Task: estimate the RPBE//rev-vdW-DF2 result for MoO₂Cl₂ on Al-precovered Mo(110) (14.3 Al/nm²) (slab cell with a surface area of 1.12 nm²) (remark: the same calculation in rev-vdW-DF2 missed its lab check on clean surfaces; it may split as it lands).
Answer: adsorption energy (negative if bound) -1.99 eV and change in adsorption energy from the clean surface (positive if weaker) 0.89 eV

Task: estimate the rev-vdW-DF2//r²SCAN+rVV10 result for the MoCl₅/β-Ga₂O₃(010) adsorption system, bare surface (intact molecule, surface coverage 0.73 nm^-2) (remark: not checked against measurements; partly dissociated, with a bond stretched by over 18%; the gap nearly closes, so it's sensitive to the cell and method; the surface is metastable, as it has a lower form; at best metastable, as a reacted form is lower in r2SCAN+rVV10; a bond of the surface opens).
Answer: adsorption energy (negative if bound) -3.27 eV

Q: What does optB88-vdW//rev-vdW-DF2 give for atomic Cl adsorbed on Si-terminated MnP-type RhSi(011) (axes b < a < c) precovered with 12.6 Si per nm² (slab cell with a surface area of 1.58 nm²) (remark: the same calculation in rev-vdW-DF2 missed its lab check on clean surfaces; the surface itself rearranges; the search may have missed a lower arrangement of the layer)?
A: The adsorption energy (negative if bound) is -3.61 eV and the change in adsorption energy from the clean surface (positive if weaker) is 0.03 eV.

Q: What does rev-vdW-DF2 give for chd adsorbed on Ir(111) precovered with 1.9 (Cp) per nm² (1.61 nm² cell, chd: 1,3-cyclohexadiene) (remark: this method missed its lab check on clean surfaces; the layer has a lower arrangement that the search missed)?
A: The adsorption energy (negative if bound) is -2.16 eV.

Q: What does r²SCAN+rVV10 give for O₃ on Ge(110) whose top Ge atoms each carry one H (intact molecule, surface coverage 0.74 nm^-2) (remark: not checked against measurements; the gap nearly closes, so it's sensitive to the cell and method; at best metastable, as a reacted form is lower in r2SCAN+rVV10)?
A: The adsorption energy (negative if bound) is -0.39 eV.

Task: estimate the optB88-vdW//rev-vdW-DF2 result for TaF5 adsorbed on Al-terminated Al3Ta(110) precovered with 3.6 CH3CH(CH2)CH3 per nm² (1.4 nm² cell) (remark: the same calculation in rev-vdW-DF2 missed its lab check on clean surfaces; the layer rearranges into a higher form than its reference, and a lower one may exist; an adsorbed state may be short-lived).
Answer: adsorption energy (negative if bound) -1.38 eV and change in adsorption energy from the clean surface (positive if weaker) 0.96 eV

Q: What does HSE06-D3//r²SCAN+rVV10 give for amorphous HfO₂ with 6.7 F per nm², with adsorbed SiH₃(NiPr₂) (intact molecule, surface coverage 0.84 nm^-2) (remark: not checked against measurements; one small patch, and a learned potential made the glass; the surface is metastable, as it has a lower form)?
A: The adsorption energy (negative if bound) is -1.30 eV.

Task: estimate the r²SCAN+rVV10//rev-vdW-DF2 result for Ru(acac)2(CO)2 adsorbed on Ru(0001) precovered with 13.2 Al per nm² (1.59 nm² cell, acac: acetylacetonate) (remark: the same calculation in rev-vdW-DF2 missed its lab check on clean surfaces; the surface itself rearranges; the search may have missed a lower arrangement of the layer).
Answer: adsorption energy (negative if bound) -4.18 eV

Task: estimate the RPBE//rev-vdW-DF2 result for CH3Cl adsorbed on Al-terminated NiAl(100) (remark: the same calculation in rev-vdW-DF2 missed its lab check).
Answer: adsorption energy (negative if bound) -0.01 eV and formation energy (against CH4(g), HCl(g) and H2(g)) 0.92 eV

Task: estimate the RPBE//rev-vdW-DF2 result for H2 adsorbed on Rh(211) precovered with 2.2 acac per nm² (1.78 nm² cell, acac: acetylacetonate) (remark: the same calculation in rev-vdW-DF2 missed its lab check on clean surfaces; it may split as it lands).
Answer: adsorption energy (negative if bound) -0.07 eV

Q: What does r²SCAN+rVV10 give for W(NtBu)2(NMe2)2 adsorbed on bare β-Si3N4(0001) (intact molecule, surface coverage 0.67 nm^-2) (remark: not checked against measurements; partly dissociated, with a bond stretched by over 18%; the surface is metastable, as it has a lower form)?
A: The adsorption energy (negative if bound) is -5.75 eV.

Q: What does optB88-vdW//rev-vdW-DF2 give for atomic Cl adsorbed on Si-terminated tetragonal WSi2(112) precovered with 14.5 F per nm² (1.24 nm² cell) (remark: the same calculation in rev-vdW-DF2 missed its lab check on clean surfaces; the surface itself rearranges; the layer rearranges into a lower form than its reference; the layer has a lower arrangement that the search missed; may include a further rebuilding of the surface)?
A: The adsorption energy (negative if bound) is -2.80 eV.

Task: estimate the r²SCAN+rVV10//rev-vdW-DF2 result for CO adsorbed on Ni/Si-terminated NiSi(111) precovered with 8.6 CO per nm² (1.16 nm² cell) (remark: the same calculation in rev-vdW-DF2 missed its lab check on clean surfaces; the layer rearranges into a higher form than its reference, and a lower one may exist).
Answer: adsorption energy (negative if bound) -0.40 eV and change in adsorption energy from the clean surface (positive if weaker) 0.68 eV

Q: What does HSE06-D3//r²SCAN+rVV10 give for Ta(NtBu)(NEt2)3 adsorbed on Si(111), with one CH3 on each top Si atom (coverage 0.65 per nm², intact) (remark: not checked against measurements)?
A: The adsorption energy (negative if bound) is -0.84 eV.

Q: What does RPBE//rev-vdW-DF2 give for SiH3Cl adsorbed on Si-terminated Mo3Si(110) precovered with 17.7 F per nm² (1.35 nm² cell) (remark: the same calculation in rev-vdW-DF2 missed its lab check on clean surfaces; the surface itself rearranges)?
A: The adsorption energy (negative if bound) is 0.11 eV.

Task: estimate the rev-vdW-DF2 result for TiCpCl3 adsorbed on Si-terminated C54-TiSi2(111) precovered with 3.7 N(CH3)2 per nm² (slab cell with a surface area of 1.36 nm²) (remark: this method missed its lab check on clean surfaces).
Answer: adsorption energy (negative if bound) -0.63 eV and change in adsorption energy from the clean surface (positive if weaker) -0.04 eV

Task: estimate the r²SCAN+rVV10//rev-vdW-DF2 result for H2 adsorbed on Al-terminated γ-TiAl(110) precovered with 10.2 CH3 per nm² (slab cell with a surface area of 1.37 nm²) (remark: the same calculation in rev-vdW-DF2 missed its lab check on clean surfaces; the surface itself rearranges; the layer rearranges into a lower form than its reference; the layer has a lower arrangement that the search missed; may include a further rebuilding of the surface; the slab's lower magnetic state isn't used).
Answer: adsorption energy (negative if bound) -0.09 eV and change in adsorption energy from the clean surface (positive if weaker) -0.05 eV

Q: What does r²SCAN+rVV10//rev-vdW-DF2 give for CH₃ adsorbate on tetragonal MoSi₂(112) (Si termination) precovered with (CH₃)₃CN at 2.4 nm⁻² (slab cell with a surface area of 1.65 nm²) (remark: the same calculation in rev-vdW-DF2 missed its lab check on clean surfaces)?
A: The adsorption energy (negative if bound) is -2.44 eV.

Task: estimate the optB88-vdW//rev-vdW-DF2 result for Al(CH3)2F adsorbed on Al/Ru-terminated RuAl(110) (remark: the same calculation in rev-vdW-DF2 missed its lab check; some starts fell apart, so it may be short-lived).
Answer: adsorption energy (negative if bound) -1.78 eV and formation energy (against Al(s), CH4(g), HF(g) and H2(g)) -2.11 eV

Task: estimate the rev-vdW-DF2//r²SCAN+rVV10 result for hexafluoroacetylacetone (enol) adsorbed on bare bixbyite In2O3(111) (intact molecule, surface coverage 0.56 nm^-2) (remark: not checked against measurements).
Answer: adsorption energy (negative if bound) -1.73 eV

Q: What does rev-vdW-DF2//r²SCAN+rVV10 give for MoO2Cl2 adsorbed on bare GaP(110) (coverage 0.80 per nm², intact) (remark: the same calculation in r2SCAN+rVV10 missed its lab check)?
A: The adsorption energy (negative if bound) is -1.43 eV.

Task: estimate the r²SCAN+rVV10//rev-vdW-DF2 result for Al(CH3CH(CH2)CH3)3 adsorbed on Al-terminated θ-CuAl2(001) precovered with 1.1 iPr-amd per nm² (1.83 nm² cell, iPr-amd: N,N'-diisopropylacetamidinate) (remark: the same calculation in rev-vdW-DF2 missed its lab check on clean surfaces; an adsorbed state may be short-lived).
Answer: adsorption energy (negative if bound) -0.87 eV

Task: estimate the RPBE-D3//r²SCAN+rVV10 result for SiMe3(NMe2) adsorbed on GaN(0001), with three F for every four top Ga atoms (intact molecule, surface coverage 0.95 nm^-2) (remark: not checked against measurements; the slab has an unscreened polarization field; a bond of the surface opens).
Answer: adsorption energy (negative if bound) -1.56 eV

Q: What does optB88-vdW//rev-vdW-DF2 give for CH₃* on Al–Sc-terminated Al₃Sc(111) with 3.0 preadsorbed Cp groups per nm² (slab cell with a surface area of 2.03 nm²) (remark: the same calculation in rev-vdW-DF2 missed its lab check on clean surfaces; the surface itself rearranges; may include a further rebuilding of the surface)?
A: The adsorption energy (negative if bound) is -2.02 eV.